DFT results

Calculations on Ba2Au(PO4)2 (space group C2/m) with DFT-r2SCAN yield a calculated E_g of 1.04 eV.

With DFT-HSE06, we obtain for RbLi(NO3)2 (space group Pc) a calculated E_g of 5.35 eV.